The etch step (*NH)Si(CH3)3 + H2O(g) → *NH2 + Si(CH3)3(OH)(g) (H2O breaking the last Si-N back bond) on α-cristobalite SiO2(101) with 4.9 single silanols per nm² (1.63 nm² cell) was studied in r²SCAN+rVV10, where its newly formed N–H bond distance in the product state equals 1.01 angstrom.